First-principles data

At the DFT (PBE) level, Zr3CN2 (No. 71) shows a mean distance from C to its 6 nearest neighbours of 2.307 Å.

At the DFT (PBE) level, Ta2Nb2CN3 (No. 35) shows a mean distance from C to its 6 nearest neighbours of 2.238 Å.